Computed values

Calculations on an O vacancy with 2 Al in place of Zr and Hf beside it near the interface of orthorhombic Hf0.5Zr0.5O2(100) on amorphous SiO2 (0.7 Å into the orthorhombic Hf0.5Zr0.5O2 from interface 1) with HISS (remark: one site in one model; a hybrid's energy for a metal is a doubtful reference; not checked against measurements) yield a passivation reaction energy (negative if exothermic) exchanging atoms with fcc Al, hcp Zr and hcp Hf (Fermi level at mid-gap of orthorhombic Hf0.5Zr0.5O2) of 4.55 eV.